DFT results

Crystal & Space group & Case & Method & Remark & Result \\
\hline
wurtzite Al0.67Sc0.33N(0001) film sandwiched between two W(110) electrodes under short-circuit boundary conditions & - & 8 cation planes thick, ordered alloy with zigzag chains of the rarer cation, bcc W strained to fit the film, abrupt single-domain model & PBEsol with a finer k-mesh on r2SCAN+rVV10 geometries & the same calculation in r2SCAN+rVV10 missed its lab check; includes any change in the interface's bonding & change in electron barrier height on polarisation reversal (pointing away from the electrode minus towards it) -0.46 eV \\
ZrO2:Al (6.25 cat%) in the monoclinic P21/c phase with compensating V_O on 1.56% of sites & - & clamped to the polar phase's (111) plane at +2% biaxial strain, in its own lowest orientation, one quasi-random Zr30Al2O63 cell & DFT-PBEsol & not checked against measurements & shortest cell edge in the pseudocubic setting 4.954 Å; pseudocubic lattice parameter bpc, with apc ≤ bpc ≤ cpc 5.114 Å; longest cell edge in the pseudocubic setting 5.292 Å \\
β-ZrF4(100) with one additional formula unit of ZrF4 & - & reaction ZrCl4* → ZrCl4(g) at the added Zr atom (originally bonded to 6 F), 1.54 nm² cell & r2SCAN+rVV10 & not checked against measurements; a state may be metastable & desorption energy of the etching product 1.45 eV \\
bare TiN(100) & - & reaction HfCp2Me2 → C12H15Hf* + H* (by C-H scission, with the H going to the surface's N; HfCp2Me2 = bis(cyclopentadienyl)dimethylhafnium), 1.16 nm² cell & RPBE//r2SCAN+rVV10 & r2SCAN+rVV10 missed its lab check on barriers & activation barrier relative to the adsorbed state 1.46 eV; ETS relative to the separated reactants 1.91 eV \\
Al2O3 on cation-terminated In0.5Ga0.5As(001) & - & O atom (bonded to 2 Al at 1.75 to 1.91 Å and 1 Ga at 2.00 Å; 4.4 Å from the defect's centre; 2.5 Å into the amorphous Al2O3 from the interface) at an As vacancy (charge +1; 1.9 Å into the In0.5Ga0.5As from the interface) in a stack & PBEsol ΔSCF on HSE06 geometries & atoms' shifts narrowly missed their lab check; one small model of the interface; the alloy is an ordered stand-in & ΔEB(O 1s) relative to the same atom in the defect-free system 0.74 eV; initial-state contribution to the O 1s core-level shift relative to the same atom without the defect 1.03 eV; contribution of final-state screening to the oxygen 1s XPS shift compared with the same atom without the defect -0.29 eV \\
wurtzite GaN alloyed with Li and Hf at 12.5% and 25% of the cation sites, respectively & - & stress-free, one quasi-random Ga30Hf12Li6N48 cell, single domain & r2SCAN+rVV10 & this method missed its lab check & piezoelectric strain constant d33 29.7 pm/V; piezoelectric strain constant d31 -9.8 pm/V; piezoelectric strain constant d15 -2.6 pm/V; effective d33,f of a film clamped by its substrate, along c 16.78 pm/V \\
Al-terminated Cmmm Al2Ti(010) with a flat, clean surface & - & cut with its top layer 1.89 Å above the next (Ti) layer, primitive surface cell, with the a axis shorter than b & LAK + Boltzmann transport & the same calculation in r2SCAN missed its lab check on pure metals & surface diffuseness 1 − p (0 = fully specular) 0.064; resistivity increase due to surface scattering times film thickness, per surface, for thick films, averaged over the direction of current flow 2.48 μΩ cm nm; Δρ·d per surface, thick-film limit, I ∥ [100] 2.61 μΩ cm nm; Δρ·d per surface, thick-film limit, I ∥ [001] 2.32 μΩ cm nm; drift-momentum loss fraction 1 − p on electron scattering, as calculated before relaxation (specular = 0) 0.072; thickness-normalised excess resistivity Δρ·d for one surface of a thick film, 100% diffuse scattering 38.81 μΩ cm nm \\
Zn + Sb system (two neutral atoms in free space) & - & lowest electronic state found, relative to the separate atoms & scalar-relativistic PBE0 & not checked against measurements & potential energy of interaction with the atoms 0.7 Å apart 716.5 eV; potential energy of interaction with the atoms 0.8 Å apart 441.4 eV; potential energy of interaction with the atoms 0.9 Å apart 273.6 eV; potential energy of interaction with the atoms 1 Å apart 168.4 eV; potential energy of interaction with the atoms 1.1 Å apart 105.0 eV; potential energy of interaction with the atoms 1.2 Å apart 66.76 eV \\
H interstitial in amorphous In-Ga-Zn-O (In:Ga:Zn = 3:1:2) & - & mean over sites, Fermi level at the conduction band minimum, against ½H2 & DFT-r2SCAN & a learned potential made the glass; not checked against measurements; some of its traps are shallow in r2SCAN, and may ionise in a larger cell & E_f (q = -1) 1.05 eV \\
amorphous Si3N4 slab terminated by NH2 (4.3 nm⁻²) and NH (4.3 nm⁻²) & - & Al atom (bonded to O and 2 C, and to N of the surface) of intact adsorbed AlMe2(OiPr), coverage 0.86 per nm² & HSE06 ΔSCF on r2SCAN+rVV10 geometries & its lab check passed, but had no case like this; one small patch, and a learned potential made the glass; the surface is metastable, as it has a lower form; its calibration, in a metal, may not carry over & Al 2p3/2 core-level binding energy (CLBE, from the surface's pre-adsorption vacuum level, aligned to one measured peak) 76.77 eV \\
overall reaction Mo(CH2CHCH2)4(g) + 2 CH3CH2OH(g) → Mo(s) + 4 CH3CHCH2(g) + 2 CH3CHO(g) & - & - & rev-vdW-DF2 & this method missed its lab check, putting depositions too far uphill & reaction energy (electronic) -0.34 eV; Gibbs reaction energy at 200 °C, all gases at 1 bar each -3.62 eV; Gibbs reaction energy at 300 °C, all gases at 1 bar each -4.24 eV; Gibbs reaction energy at 400 °C, all gases at 1 bar each -4.85 eV \\
a-Al2O3 (7.2 OH/nm²) & - & reaction O-H* + MoO2Cl2 → O-MoO2Cl* + HCl at a full inhibitor layer of pyrrole (bound by pyrrole + OH* → C4H4N* + H2O; 2.7 per nm²), 1.11 nm² cell, gas at 10 Pa & transition-state theory on r2SCAN+rVV10 & not checked against measurements; one patch of a glass that a learned potential made; the slab has a lower form; with estimated vibrations & Ea(from adsorbed state, 400 °C) in the Arrhenius rate law 1.21 eV; log10(A / s⁻¹) for the reaction from the adsorbed state at 400 °C 13.2; log10(k/s⁻¹) from the adsorbed state at 400 °C 4.2; log10 of the back-reaction rate constant in s⁻¹ at 400 °C 10.3; log10 of the reaction probability per surface collision at 400 °C -5.6 \\
fluorinated β-Ga2O3(010) with 11.6×10¹⁴ F/cm² & - & reaction Ga* + 3 F* + 3 SiI4(g) → Ga vacancy + GaI3(g) + 3 SiFI3(g) at a top Ga atom (originally bonded to 3 F and 2 O), 1.37 nm² cell & r2SCAN+rVV10 & this method missed its lab check on which materials etch; the surface is metastable, as it has a lower form & net reaction energy per atom removed 1.53 eV \\
GaN & P6_3mc & B_Ga at the (0001) I1 stacking fault, charge 0 & DFT-r2SCAN & - & QTAIM charge of B in the site adjacent to the fault plane 2.19 e; nearest-neighbour distance of B at the site closest to the fault plane 1.667 Å; QTAIM charge of B at a site remote from the fault 2.19 e; dNN(B) far from the fault 1.667 Å; relaxation volume far from the fault -13.1 Å^3 \\
the intermediate in the aqueous cleavage of the Si-O bond of Si(OH)3-OHf(OH)3 (a cluster model of a silicate of Hf) by HF2⁻ & - & 3 further explicit waters, etchant at 1 mol/L, associative path; at this point: adduct & B3LYP-D4/C-PCM & - & Si-O bond distance (bond to the leaving group) 1.892 Å; Si–F bond distance (new bond) 1.716 Å; ∠(new bond, bond to LG) 176 degrees \\
host Al-O bond close to the interface of an amorphous Al2O3 film on amorphous InGaZn4O7 & - & 2.9 Å into the amorphous Al2O3 from interface 1, total charge 0, reaction: Al-O + H2 → Al-H + H-O & r2SCAN+rVV10 & one path at one site in one model; the reactants have a lower arrangement; not checked against measurements & initial-state energy on the reaction path, measured from the bare neutral site and isolated H2 1.07 eV \\
wurtzite AlN alloyed with Mg and Zr at 16.7% and 16.7% of the cation sites, respectively & - & (0001) film at +2% biaxial strain, one quasi-random Al32Mg8Zr8N48 cell & r2SCAN+rVV10 & - & volume/cation 23.33 Å^3; c/a lattice parameter ratio 1.489; ⟨u⟩ 0.4012; average in-plane normal stress, (σ1 + σ2)/2, tension positive 5.8 GPa \\
gaseous Pt(O2CH) & - & name: (formato)platinum & ωB97M-V//ωB97X-D3(BJ) & spin-contaminated; lacks the spin-orbit correction & ΔE for cation relaxation from the neutral equilibrium structure -0.56 eV \\
clean GaAs(110) & - & reaction SiH4(g) → SiH3* + H* (dissociative adsorption; SiH3 goes to the As atom and H to the Ga atom) at two bonded surface atoms (bare Ga and bare As), 1.35 nm² cell & r2SCAN+rVV10 & - & r(Si-As), bond formed, in the product geometry 2.34 Å; r(H-Ga), bond formed, in the product geometry 1.55 Å \\
N5Ta4 & I4/m & - & optB86b-vdW on r2SCAN geometries & - & ΔEf -1.26 eV atom⁻¹ \\
ZrSiO4 (amorphous) & - & reaction Zr-O + H2O → Zr-OH + H-O of one molecule with one Zr-O bond, at one 2.09 Å bond picked for a low transition state, with the attacked Zr bonded to 5 O, and the leaving O to 3 Zr at angles of 98° and 149° to the bond & r2SCAN on r2SCAN+rVV10 geometries & not checked against measurements; a learned potential made the glass; other bonds change too; the search is unsure in glasses with a metal & energy of the pre-reaction complex relative to the gas-phase molecule and the bare glass -1.15 eV \\
InGaZnO4 & P2/m & F on O's site next to Li on Zn's site, Ga and Zn ordered in rows, charge +1, spin 1/2, on the O site with 3 In and 1 Zn at a mean 2.12 Å, about Cs symmetry, nucleus: O with 2 Ga at 1.97 Å and 1 Li at 2.13 Å, with the most spin & r2SCAN on HSE06 geometries & in a test radical the isotropic part was over 25% off the all-electron value & ¹⁷O A_iso -75.9 MHz; anisotropic ¹⁷O hyperfine coupling constant b (A∥ = a + 2b) -93.9 MHz \\
2H-MoSe2 & P63/mmc & B on Se's site & DD-RSH-CAM & - & (0/−) charge transition level above the VBM 0.25 eV; (0/−) charge transition level below the CBM 1.14 eV \\
bare Pnma-NiSi(010) (shortest cell edge along b) & - & Cl atom (in Cl3Ti; bonded to Ti, and to Si of the surface; one of 2 alike) of reacted TiCl4 (split into Cl3Ti (on Ni and Si) and Cl (on Si)), coverage 0.89 per nm² & r2SCAN ΔSCF on r2SCAN+rVV10 geometries & its lab check passed, but had no case like this; the thin slab distorts; the surface is metastable, as it has a lower form; other products may be lower & Cl 2p3/2 core-level binding energy relative to EF (calibrated against one experimental peak) 198.91 eV \\